Simulation summary

At the r2SCAN meta-GGA level, LiFe$_6$Ge$_5$ (R-3m) shows a largest site-resolved magnetic moment of 2.54 μ_B, a spontaneous magnetization of 0.01 T, a spin polarization ratio at the Fermi energy (absolute value) of 10 % and a magnetic energy difference ΔE = E$_{other}$ − E$_{FM}$ (lowest-energy other order) of -33 meV per magnetic atom.

At the r2SCAN meta-GGA level, Mn$_3$NiN antiperovskite shows a largest site-resolved magnetic moment of 3.08 μ_B, a spontaneous magnetization of 0.00 T, a spin polarization ratio at the Fermi energy (absolute value) of 0.00 % and a magnetic energy difference ΔE = E$_{other}$ − E$_{FM}$ (lowest-energy other order) of -42.7 meV per magnetic atom.

At the r2SCAN+U level, CaMnGeO$_4$ (Pnma) shows a largest site-resolved magnetic moment of 4.28 μ_B, a spontaneous magnetization of 0.00 T and a magnetic energy difference ΔE = E$_{other}$ − E$_{FM}$ (lowest-energy other order) of -4 meV per magnetic atom.

At the r2SCAN meta-GGA level, V5Se2S6 (C2/m) shows a largest site-resolved magnetic moment of 1.80 μ_B, a spontaneous magnetization of 0.44 T and a magnetic energy difference ΔE = E$_{other}$ − E$_{FM}$ (lowest-energy other order) of 6 meV per magnetic atom.

At the r2SCAN meta-GGA level, CoInGe (Pnma) (remark: the magnetic order is undecided) shows a largest site-resolved magnetic moment of 0.30 μ_B, a spontaneous magnetization of 0.07 T, a spin polarization ratio at the Fermi energy (absolute value) of 6 % and a magnetic energy difference ΔE = E$_{other}$ − E$_{FM}$ (lowest-energy other order) of 1 meV per magnetic atom.

At the r2SCAN meta-GGA level, Er$_2$Re$_3$Co (P6$_3$/mmc) (remark: 4f moments left out) shows a largest site-resolved magnetic moment of 1.56 μ_B, a spontaneous magnetization of 0.00 T, a spin polarization ratio at the Fermi energy (absolute value) of 0.00 % and a magnetic energy difference ΔE = E$_{other}$ − E$_{FM}$ (lowest-energy other order) of -54 meV per magnetic atom.

According to r2SCAN meta-GGA, Y$_2$Rh$_3$Ge$_5$ (Ibam) (remark: the magnetic order is undecided) has a largest site-resolved magnetic moment of 0.11 μ_B, a spontaneous magnetization of 0.01 T, a spin polarization ratio at the Fermi energy (absolute value) of 9 % and a magnetic energy difference ΔE = E$_{other}$ − E$_{FM}$ (lowest-energy other order) of 0.3 meV per magnetic atom.

According to r2SCAN+rVV10, Pd(AsF$_6$)$_2$ (P-1) has a largest site-resolved magnetic moment of 1.47 μ_B, a spontaneous magnetization of 0.00 T and a magnetic energy difference ΔE = E$_{other}$ − E$_{FM}$ (lowest-energy other order) of -1 meV per magnetic atom.

At the r2SCAN meta-GGA level, Y$_{12}$Co$_6$Cu (Im-3) shows a largest site-resolved magnetic moment of 0.91 μ_B, a spontaneous magnetization of 0.07 T, a spin polarization ratio at the Fermi energy (absolute value) of 1 % and a magnetic energy difference ΔE = E$_{other}$ − E$_{FM}$ (lowest-energy other order) of 5 meV per magnetic atom.

At the HSE06 hybrid DFT level, Ruddlesden-Popper Sr$_3$Fe$_2$O$_6$ shows a largest site-resolved magnetic moment of 3.77 μ_B, a spontaneous magnetization of 0.00 T and a magnetic energy difference ΔE = E$_{other}$ − E$_{FM}$ (lowest-energy other order) of -185 meV per magnetic atom.

At the r2SCAN meta-GGA level, Fe$_6$Ge$_2$B (P-62m) shows a largest site-resolved magnetic moment of 2.51 μ_B, a spontaneous magnetization of 1.56 T, a spin polarization ratio at the Fermi energy (absolute value) of 72 % and a magnetic energy difference ΔE = E$_{other}$ − E$_{FM}$ (lowest-energy other order) of 38 meV per magnetic atom.

According to r2SCAN meta-GGA, ZrTi$_2$ (P6/mmm) has a largest site-resolved magnetic moment of 0.77 μ_B, a spontaneous magnetization of 0.00 T, a spin polarization ratio at the Fermi energy (absolute value) of 0.00 % and a magnetic energy difference ΔE = E$_{other}$ − E$_{FM}$ (lowest-energy other order) of -16 meV per magnetic atom.

According to r2SCAN meta-GGA, ordered Sr$_{0.25}$Ca$_{0.75}$RuO$_3$ (Pm) has a largest site-resolved magnetic moment of 1.13 μ_B, a spontaneous magnetization of 0.40 T, a spin polarization ratio at the Fermi energy (absolute value) of 100 % and a magnetic energy difference ΔE = E$_{other}$ − E$_{FM}$ (lowest-energy other order) of 48 meV per magnetic atom.

At the r2SCAN+rVV10 level, InV$_4$Te$_8$ (F-43m) shows a largest site-resolved magnetic moment of 1.94 μ_B, a spontaneous magnetization of 0.23 T, a spin polarization ratio at the Fermi energy (absolute value) of 86 % and a magnetic energy difference ΔE = E$_{other}$ − E$_{FM}$ (lowest-energy other order) of 9 meV per magnetic atom.

According to r2SCAN meta-GGA, Mn$_7$Fe (Fm-3m) has a largest site-resolved magnetic moment of 3.84 μ_B, a spontaneous magnetization of 1.19 T, a spin polarization ratio at the Fermi energy (absolute value) of 84 % and a magnetic energy difference ΔE = E$_{other}$ − E$_{FM}$ (lowest-energy other order) of -178 meV per magnetic atom.

At the r2SCAN meta-GGA level, Sc$_2$Mn$_3$Fe (Cmcm) (remark: the magnetic order is undecided) shows a largest site-resolved magnetic moment of 3.37 μ_B, a spontaneous magnetization of 0.42 T, a spin polarization ratio at the Fermi energy (absolute value) of 1 % and a magnetic energy difference ΔE = E$_{other}$ − E$_{FM}$ (lowest-energy other order) of -130 meV per magnetic atom.